When Ca1 La1 Se1 Te1 (R3m) is calculated with GGA-PBEsol, the θD from elastic constants is 251.2 K. When FrAgF5 (C2/m) is calculated with GGA-PBEsol, the θD from elastic constants is 153.0 K. We ran HSE06 hybrid DFT on Al4 N3 P1 (Pmm2) and found that its θD from elastic constants is 802.4 K. We ran GGA-PBEsol on Zr2NbMoN4 (Pmm2) and found that its θD from elastic constants is 685.2 K. When Cu1 Ru5 W2 (Amm2) is calculated with GGA-PBEsol, the θD from elastic constants is 458.2 K. When Ag1 Cu1 Pt2 (P4mm) is calculated with GGA-PBEsol, the θD from elastic constants is 283.0 K. When hexagonal NbB2 is calculated with GGA-PBEsol, the θD from elastic constants is 889.4 K. Experiment gives it a Debye temperature of 617 K (calorimetric, low-temperature heat capacity). When Au1 Cs2 I3 Rb2 (Cmmm) is calculated with GGA-PBEsol, the θD from elastic constants is 96.23 K. We ran optPBE-vdW on Cs3 Rb1 S2 (P-4m2) and found that its θD from elastic constants is 122.1 K. When Cu2HgGeS3Te (Cm) is calculated with GGA-PBEsol, the θD from elastic constants is 247.3 K. When BaSrPd2Ga2Sn4 (Amm2) is calculated with GGA-PBEsol, the θD from elastic constants is 225.8 K. We ran GGA-PBEsol on HfW3 (P4/mmm) and found that its θD from elastic constants is 274.4 K.